Computed values

## film of Ti₄O₅(101) (I4/m) on B₆P(10-11) (R-3m)
r2SCAN+rVV10 results
shortest interatomic distance across the interface: 2.21 Å
dipole potential step across the interface: -2.48 eV